First-principles data

Crystal & System & Theory & Remark & Result \\
\hline
free-standing (111) slab of polar orthorhombic (Pca21) HfO$_2$ with 5 cation layers & bare slab, in-plane cell relaxed, areas taken before relaxation, polar axis [001] & r²SCAN on r²SCAN+rVV10 geometries & not checked against measurements & parent bulk phase energy with the monoclinic (P21/c) bulk set to zero 61.7 meV per cation; difference in vacuum energy level, positively poled face minus negatively poled face -2.40 eV \\
a free-standing (201) film of 3 cation layers cut from antipolar orthorhombic (Pbca) Hf0.5Zr0.5O2 & indexed on a 10.0 × 5.2 × 5.1 Å cell, Hf and Zr in alternate planes, bare & PBEsol on r²SCAN+rVV10 geometries & not checked against measurements & parent bulk phase energy with the monoclinic (P21/c) bulk set to zero 40.9 meV per cation \\
free-standing (011) slab of polar orthorhombic (Pca21) ZrO$_2$ with 8 cation layers & polar c axis, coverage of 1 HF per 38 Å² on each face & PBEsol on r²SCAN+rVV10 geometries & not checked against measurements & parent bulk phase energy with the monoclinic (P21/c) bulk set to zero 52.3 meV per cation \\